Calculated properties

NiAlF$_6$ [R$\bar{3}$] was studied in optB88-vdW, where its net spin moment equals 0.13 μ_B/atom. Within LDA, Fe$_3$In [P6$_3$/mmc] (magnetic moments in a 120° arrangement) is found to have a net spin moment of 0.00 μ_B/atom.